Simulation summary

crystal & symmetry & theory & remark & net magnetic moment μ [μB/atom] \\
\hline
Ge$_{3}$SbTe$_{6}$ & P2$_{1}$/m & r²SCAN+rVV10 & - & 0.00 \\
Na$_{2}$Fe$_{2}$Ge$_{2}$N & C2/m & r2SCAN & - & 0.00 \\
CuSbSe & Pmn2$_{1}$ & r2SCAN & - & 0.00 \\
Zn3MoN4 & Pmn21 & r²SCANh & - & 0.00 \\
nickel niobate & P4$_{2}$/mnm & r2SCAN & - & 0.00 \\
Ag$_{2}$ZnGeSeS$_{3}$ & Cm & r²SCAN+rVV10 & - & 0.00 \\
ScZr$_{2}$In & I4/mmm & r²SCAN+rVV10 & - & 0.00 \\
Nb$_{7}$Si$_{8}$O$_{28}$(AsO$_{4}$) & Fmm2 & r2SCAN & the magnetic order is undecided & 0.04 \\
Ni$_{4}$Cu$_{5}$ & I4/mmm & r²SCAN+rVV10 & - & 0.00 \\
Bi$_{4}$Ta$_{2}$O$_{11}$ & P$\bar{1}$ & HSE06 & - & 0.00 \\
V$_{6}$FeAl & Pm$\bar{3}$ & r2SCAN & - & 0.08 \\
LaCuI & P-3m1 & r²SCAN+rVV10 & - & 0.00 \\